Calculated properties

According to r²SCAN, substitutional Be on the Ga site at the Ga-core 90° Shockley partial in GaSb in F-43m, #216 (Burgers vector 1/6⟨112⟩, line along ⟨110⟩, glide plane (111), core structure: glide set, with the double-period reconstruction, one defect per 17.3 Å of line) has a shortest interatomic distance to Be at the core in charge state -1 of 2.44 Å, a net atomic charge of Be at the dislocation core from Löwdin population analysis, charge state -1 of 1.30 e, a separation between the most favourable binding site and the centre of the dislocation core in charge state -1 of 4.4 Å and an excess Voronoi volume of its most stable site in the clean dislocation core, for charge state -1 of -3.0 %.